Simulation summary

GGA-PBEsol gives FeCoPt6 in Fm-3m (1/1 SL) a V/N of 14.2 Å³/atom.

r²SCAN gives CsKAgF5 in Pmmm (1/1 SL) an electronic density of states near the Fermi level (within about 0.4 eV) of 0.429 states/eV per atom.

AM05 gives ZrSnSi2O8 in I-4 (1/1 SL) a CBM effective mass of 0.46 m_0.

r²SCAN gives ZrPdPtSiGe in C222 (2 + 2 superlattice) a calculated density of 9.875 g/cc, an average distance from each atom to its closest neighbor of 2.495 Å, a cell parameter a of 5.660 Å, a lattice constant b of 10.17 Å, a lattice constant c of 11.53 Å and an average distance between Si and its 5 nearest neighbours of 2.401 Å.